Simulation summary

* SiGe (F-43m) with 6.25% of the Ge atoms replaced by Zn (1.5×10²¹ cm⁻³), ordered alloy, periodic array of neutral dopants, at the undoped r2SCAN lattice, no spin-orbit coupling: r2SCAN meta-GGA (remark: not checked against measurements) distance of E$_F$ below the VB edge (undoped host, equal number of holes, jellium countercharge) 0.668 eV
* an In vacancy near the interface of Al2O3 on In0.5Ga0.5As(110), 2.6 Å into the In0.5Ga0.5As from interface 2, the lower (110) face of In0.5Ga0.5As against Al2O3, at a site bonded to 4 As: TASK (remark: one site in one model; one charge is only metastable; the defect moves or rebonds away from this site; includes a wider rearrangement of the stack; not converged with the cell's size; an unsure charge correction; the same calculation in HSE06 missed its lab check) ε(+1/-1) − E$_{VBM}$, In$_{0.5}$Ga$_{0.5}$As -0.50 eV
* α-cristobalite SiO$_2$(101) surface with 4.9 single silanol groups per nm², W atom (in Cl3HW; bonded to H and 3 Cl, and to 2 O of the surface) of the adsorbed product of the step O-WCl4* + AlHMe2 → O-WHCl3* + AlMe2Cl (earlier: WCl5 binds at O-H and loses Cl as HCl), coverage 0.61 per nm²: r²SCAN on r²SCAN+rVV10 geometries (remark: the product may have lower forms; less sure, as electrons probably drifted into a level that the hole pulls down) Bader charge on W in the core-hole state, including the charge of the hole 2.04 e, site-resolved W spin moment after core-hole creation 0.64 μ_B, extra electrons in the adsorbate's Bader volumes with the core hole relative to the ground state (overestimate of charge transfer) 0.33
* monoclinic ZrO$_2$, Zr-site Ti adjacent to O-site N (TiZr–NO), charge +3, on the O site with 3 Zr at 2.05 to 2.16 Å, atom: O with 1 N at 1.46 Å, 1 Ti at 1.98 Å and 2 Zr at 2.43 to 2.75 Å, 1.5 Å from the defect: r2SCAN meta-GGA ground-state Bader charge of O -0.84 e, Δq$_{Bader}$(O) relative to the pristine bulk 0.46 e